Computed values

formula, case, functional, remark, result
RuSb2(110) grown on InGaP2(112) [zincblende (110)], -, r2SCAN+rVV10 with HSE06 band edges, -, valence band lineup (RuSb2 measured from InGaP2) 0.14 eV; conduction band lineup (RuSb2 measured from InGaP2) -1.12 eV
Ir(111) on GeO2(110) (rutile structure), -, r2SCAN+rVV10 with HSE06 band edges, -, Φ_Bn 1.54 eV
Rh(111)/ZrN(110) stack, -, r2SCAN+rVV10, -, separation work 3.82 J m⁻²; W_ad (capped at 2γ_metal) 3.82 J m⁻²; contact angle (CA) 64 deg; interface distance d_int 2.14 Å
interfacial Cl interstitial in the C49-TiSi2(010)/Si(001) contact, 1.69×10¹⁴ atoms/cm², r2SCAN meta-GGA, another sort of site lies lower; the contact is strongly strained; a lone dopant may differ; an idealized interface; this method failed its lab check, ΔE_seg (bulk Si → interface) -3.38 eV; dopant energy at the interface minus that in bulk C49-TiSi2 -6.84 eV; transfer energy of the impurity from bulk Si to bulk C49-TiSi2 3.46 eV